Within SCAN, ordered Hf0.5Zr0.5Si in P4/mmm (+2% uniaxial strain parallel to [100]) is found to have a volume of 19.2 Å³/atom.

Within DFT-PBEsol, Au2Ge in Fm-3m is found to have a volume of 19.1 Å³/atom.

ordered HgSe0.8Te0.2 in P3m1 was studied in DFT-r2SCAN, where its lattice constant a equals 4.435 Å, its lattice constant c equals 36.28 Å, its density equals 7.773 g/cm³, its mean distance to the nearest neighbour equals 2.697 Å, its shortest distance from Te to its first shell of neighbours equals 2.796 Å and its longest distance from Te to its first shell of neighbours equals 2.856 Å.

Within HSE12s, LuNiGa5 in P4/mmm ((001) plane strained biaxially by +1.5%) is found to have a density of states within about 0.2 eV of the Fermi level of 0.338 states/eV per atom, an energy relative to the unstrained cell of 4.131 meV/atom and a mean in-plane stress, positive in tension of 2.612 GPa.

Sn7STe6 in C2/m was studied in N12-SX, where its theoretical band gap equals 0.21 eV.

Within DFT-PBEsol, LaRhSi2 in Cmcm (-1% uniaxial strain parallel to [010]) is found to have a density of states within about 0.2 eV of the Fermi level of 0.537 states/eV per atom, an energy relative to the unstrained cell of 0.893 meV/atom and a uniaxial stress, positive in tension of -1.527 GPa.

Lu4SeS3 in Cmmm was studied in DFT-r2SCAN, where its formation energy equals -2.01 eV/atom.

Ir21B6Sn2 in Fm-3m (at 5 GPa) was studied in DFT-r2SCAN, where its density of states within about 0.4 eV of the Fermi level equals 0.618 states/eV per atom.